Crystal & Space group & Method & Density of states within about 0.4 eV of the Fermi energy [states/eV per atom] \\
\hline
barium scandium bismuth oxide (Ba3ScBi2O9) & P-3m1 & r²SCAN+rVV10 & 0.099 \\